1. Pd3Cu7 [C2/m]: r2SCAN+SOC density of states within about 0.2 eV of the Fermi level 0.300 states/eV per atom
2. TiV2Mo [Fm-3m], (110) surface, 4.3 Å film: r2SCAN density of states within about 0.2 eV of the Fermi level 1.529 states/eV per atom
3. (1 1 0)-oriented IrRh₃ surface [Pmmm], 10.9 Å film: SOGGA (remark: doubtful) density of states within about 0.2 eV of the Fermi level 1.385 states/eV per atom
4. (112̄0)-oriented Y₂PTe surface [P6₃/mmc], 8.1 Å film: PBEsol density of states within about 0.2 eV of the Fermi level 0.496 states/eV per atom